According to TASK, an O-vacancy–2H complex near the interface of an Al2O3 overlayer on Ge(001) (0.4 Å into the amorphous Al2O3 from interface 1, the upper (001) face of Ge against Al2O3) (remark: one site in one model; the passivant doesn't stay bonded at the defect; includes a wider rearrangement of the stack; its rebonding leaves an atom further out short of a bond; the same calculation in HSE06 missed its lab check) has an ε(+2/0) − E_VBM, Ge of 0.02 eV.
According to rev-vdW-DF2, BH3(ads) → BH2(ads) + H(ads) on Mo(110) at an O precoverage of 10.7 nm⁻² (1.12 nm² cell) (remark: this method missed its lab check on clean surfaces' barriers; the layer has a lower arrangement that the search missed; the layer rearranges into a higher form than its reference, and a lower one may exist) has a ΔΔE_TS (covered − clean, each vs. gas phase) of 0.50 eV.
According to r2SCAN+rVV10 on rescaled r2SCAN geometries, an iodine interstitial (I_i) in aluminum (Al) [No. 225] (I takes a site of Al and pushes that atom out, under 1 bar of I2, if no compound forms) (remark: not checked against measurements; the small cell strains the interstitial, raising its energy) has a log₁₀ c_eq (dissolved I atoms per host atom, T = 100 °C) of -89.2, a log₁₀ c_eq (dissolved I atoms per host atom, T = 400 °C) of -50.9 and a log₁₀ c_eq (dissolved I atoms per host atom, T = 800 °C) of -33.1.
At the PBEsol on r2SCAN geometries level, a tantalum interstitial (Ta_i) in zirconium disilicide (ZrSi2) [No. 63] (remark: not checked against measurements) shows a solution energy of Ta relative to bulk Ta of 2.96 eV.
At the HSE level, a N3≡Ga• dangling bond near the SiO2/Al0.25Ga0.75N polar-face interfaces (0.6 Å into the Al0.25Ga0.75N from interface 1, the metal face, (0001), of Al0.25Ga0.75N against SiO2, total charge 0, reaction: among the atoms of Ga-H + HCl, a step that breaks Ga-O, Ga-H and Cl-H and forms Al-Cl and H-H) (remark: one path at one site in one model; an end point may not be fully relaxed; may include a change elsewhere in the stack; not checked against measurements) shows an energy of the initial state with respect to a lone neutral passivated site and a free HCl molecule of 0.98 eV.
At the r2SCAN on HSE06 geometries level, a fluorine–yttrium defect pair (F_O–Y_Zr) in monoclinic zirconia [No. 14] (charge +1, spin 1/2, on the O site with 3 Zr at a mean 2.09 Å, about C1 symmetry, nucleus: O with 3 Zr at 2.07 to 2.18 Å, 2.59 Å from the atom with the most spin) shows an eQV_zz/h at the ¹⁷O nucleus of -2.46 MHz and a N↑ − N↓ in the atom's Voronoi cell of 0.150 electrons.
At the r2SCAN+rVV10 level, a loss peak (mostly the C-H stretch of CH bonded to two C and Ru) in the infrared difference spectrum (after less before, reacting groups only, field normal to the surface, 20 cm-1 line width) of the step O-Ru(C5H5)(CO)2* + H2O → O-Ru(OH)(CO)2* + CpH (earlier: RuCpEt(CO)2 binds at O-H and loses Et as C2H6) on α-cristobalite SiO2(101) with a single-silanol density of 4.9 nm⁻² (1.6 nm² cell) (remark: such values missed their lab check in r2SCAN+rVV10; the product may have lower forms) shows a band position (harmonic approximation) of 3244 cm-1.
According to r2SCAN on HSE06 geometries, an indium–copper defect pair (In_Hf–Cu_i) in monoclinic hafnium oxide [No. 14] (charge -1, spin 1/2, about C1 symmetry, nucleus: Cu with 3 O at 1.96 to 2.27 Å, 1 In at 2.58 Å and 3 Hf at 2.58 to 2.76 Å, part of the defect and with the most spin) (remark: not checked against measurements; this charge is never the stable one) has a ⁶³Cu quadrupole coupling constant C_Q of -42.2 MHz.
At the r2SCAN on r2SCAN+rVV10 geometries level, substitutionally doped 2H-MoSe2 (P63/mmc, Cl on Se, site fraction 6.25%, N_Cl = 2.0×10²¹ cm⁻³) (bulk layered crystal, periodic array of neutral dopants, at the undoped r2SCAN+rVV10 lattice, site symmetry 3m) (remark: the same calculation in HSE06 missed its lab check; another form is close in energy, and other methods may prefer it) shows a relative change in optical effective mass due to spin-orbit coupling for the undoped host with rigid bands at the same electron density of 2 %.
According to LAK on r2SCAN geometries, a Ga atom (bonded to 4 O at 1.82 to 1.89 Å) (the 2nd highest in coupling of 5 such) in non-crystalline In-Ga oxide of metal composition In:Ga = 1:5 (defect-free, quenched sample 6) (remark: such values missed their lab check; a learned potential made the glass) has a nuclear quadrupole coupling constant C_Q of ⁷¹Ga of 10.7 MHz.
According to optB86b-vdW on r2SCAN geometries, palladium replacing aluminum (Pd_Al) in Mo3Al [No. 223] (rich limits set by the pure elements or spontaneous vacancies, ignoring other compounds) (remark: not checked against measurements) has a solution energy of Pd under Mo-rich conditions, relative to bulk Pd of 0.34 eV and a solution energy of Pd under Al-rich conditions, relative to bulk Pd of 1.25 eV.
According to HSE, F on O's site next to F on O's site in θ-Al2O3 [C2/m] (charge +1, spin 1/2, on the O site with 3 Al at a mean 1.83 Å and the O site with 3 Al at a mean 1.79 Å, about C1 symmetry, nucleus: F with 3 Al at 1.84 to 1.98 Å, part of the defect, 1.9 Å from the atom with the most spin) (remark: this charge is never the stable one) has a N↑ − N↓ in the atom's Voronoi cell of 0.108 electrons, a net s-electron spin within the atom's projector augmented-wave sphere of 0.016 electrons and a local p-channel spin population (PAW-sphere projection) of 0.045 electrons.